rev-vdW-DF2 gives the reaction MoCp2* → Mo(Cp)* + (Cp)* on Mo(110) (remark: this method missed its lab check) an Ea from the adsorbed reactant of 0.43 eV.

optB88-vdW//rev-vdW-DF2 predicts that bond scission in CCC* to give C2* and C* on the RhSi(011) slab terminated by Si atoms (structure type MnP, bulk cell with b < a < c) (remark: the same calculation in rev-vdW-DF2 missed its lab check) has an Ea from the adsorbed reactant of 2.23 eV.

r2SCAN+rVV10//rev-vdW-DF2 gives NH(a) → H(a) + N(a) on the Rh(111) surface with a preadsorbed NH layer of areal density 6.0 nm⁻² (surface cell area 1.01 nm²) (remark: the same calculation in rev-vdW-DF2 missed its lab check on clean surfaces' barriers; the layer rearranges into a higher form than its reference, and a lower one may exist; the slab's lower magnetic state isn't used) an Ea from the adsorbed reactant of 1.19 eV, a reverse activation energy relative to the separately adsorbed products of 1.17 eV and a change in transition-state energy from the clean surface, with both energies relative to the gas of 0.69 eV.

r2SCAN+rVV10//rev-vdW-DF2 predicts that the reaction Ru(Me-amd)* → Ru* + Me-amd* on Ru(10-11) (Me-amd: N,N'-dimethylacetamidinate) (remark: the same calculation in rev-vdW-DF2 missed its lab check) has an Ea from the adsorbed reactant of 0.54 eV.

optB88-vdW//rev-vdW-DF2 predicts that the reaction CCH2CH2CH(O)CHC* → CCHCH2CH(O)CHC* + H* on W(110) (remark: the same calculation in rev-vdW-DF2 missed its lab check) has an Ea from the adsorbed reactant of 0.43 eV.

optB88-vdW//rev-vdW-DF2 predicts that the loss of one I atom from adsorbed SiHI to the Ni/Si-terminated NiSi(111) surface, leaving SiH* and I* (remark: the same calculation in rev-vdW-DF2 missed its lab check) has an Ea from the adsorbed reactant of 0.41 eV.

r2SCAN+rVV10//rev-vdW-DF2 predicts that the decomposition CH3N(CH)CCHN(CH2)CH2* → CH3N(C)CCHN(CH2)CH2* + H* over Ni-terminated δ-Ni2Si(100), indexed with b < a < c (remark: the same calculation in rev-vdW-DF2 missed its lab check) has an Ea from the adsorbed reactant of 0.80 eV.

rev-vdW-DF2 gives the surface reaction CH2NH2_ads → CH2_ads + NH2_ads on CoSi2(111), Si termination (remark: this method missed its lab check) an Ea from the adsorbed reactant of 0.64 eV.

rev-vdW-DF2 gives the loss of one H atom from adsorbed Hf(NH2)I4 to the Hf/N-terminated HfN(100) surface, leaving Hf(NH)I4* and H* (remark: this method missed its lab check; the program warned about an electronic state) an Ea from the adsorbed reactant of 1.28 eV.

rev-vdW-DF2 predicts that the reaction Al(N(CH3)2)3Cl* → Al(N(CH3)2)2Cl* + N(CH3)2* on Al-terminated RuAl(100) (remark: this method missed its lab check) has an Ea from the adsorbed reactant of 0.62 eV.

RPBE//rev-vdW-DF2 gives the reaction Al(CH3CH(CH2)CH3)(CH2CHCH2)* → Al(CH2CHCH2)* + CH3CH(CH2)CH3* on Al/Ir-terminated IrAl(110) an Ea from the adsorbed reactant of 1.14 eV.

r2SCAN+rVV10//rev-vdW-DF2 predicts that the surface reaction NbF(ads) → Nb(ads) + F(ads) on Si-terminated NbSi2(10-12) (remark: the same calculation in rev-vdW-DF2 missed its lab check; the saddle has no imaginary mode on a rigid slab; an earlier saddle may be higher) has an Ea from the adsorbed reactant of 0.85 eV.

r2SCAN+rVV10//rev-vdW-DF2 gives the reaction AlH2(iPr-amd)* → AlH2* + iPr-amd* on Al/Ni-terminated NiAl(110) (iPr-amd: N,N'-diisopropylacetamidinate) (remark: the same calculation in rev-vdW-DF2 missed its lab check; a much lower path may exist; further bonds break past the saddle) an Ea from the adsorbed reactant of 3.26 eV and an Ea,app (from the gas-phase reactant) of 0.52 eV.

optB88-vdW//rev-vdW-DF2 predicts that the dissociation of NH* into H* and N* on Si-terminated C49 TiSi2(021) (lattice parameters a < c < b) (remark: the same calculation in rev-vdW-DF2 missed its lab check) has an Ea from the adsorbed reactant of 1.36 eV.

RPBE//rev-vdW-DF2 predicts that the reaction Ta((CH3)3CN)* → Ta* + (CH3)3CN* on Al-terminated Al3Ta(110) (remark: the saddle has no imaginary mode on a rigid slab; a much lower path may exist; an earlier saddle may be higher) has an Ea from the adsorbed reactant of 2.03 eV.

RPBE//rev-vdW-DF2 gives breakdown of Ti(HF)NF3 already adsorbed on N/Ti-terminated TiN(100) into TiNF3* and HF* (remark: freeing the products takes more than this barrier; a reactant or product has no intact minimum) an Ea from the adsorbed reactant of 0.22 eV.